Simulation summary

Within ωB97X-D3(BJ), a gas-phase ligand-exchange intermediate (reactants ReF6 + AlH(CH3)2, products ReHF5 + Al(CH3)2F) (doublet, with both the old and the new bonds) is found to have a d(Re–F) for the bond broken by the reaction of 2.14 Å, a Mayer bond order of the reaction's scissile Re–F bond of 0.39, a d(Al–H) for the bond broken by the reaction of 1.86 Å, a Mayer bond order of the reaction's scissile Al–H bond of 0.20, a d(Re–H) for the bond formed by the reaction of 1.70 Å and a Re-H MBO (bond formed on reaction) of 0.73.
Within rev-vdW-DF2, adsorbed CH3O on the Si/Ti-terminated (0001) surface of Ti5Si3 (1.44 nm² of surface per periodic cell) (remark: not checked against measurements) is found to have a ΔE_f per adsorbate at θ = 6.9 nm⁻² (ref. CH4(g), H2O(g), H2(g)) of -0.50 eV, a ΔE_f per adsorbate at θ = 8.3 nm⁻² (ref. CH4(g), H2O(g), H2(g)) of -0.35 eV and a ΔE_f per adsorbate at θ = 9.0 nm⁻² (ref. CH4(g), H2O(g), H2(g)) of -0.20 eV.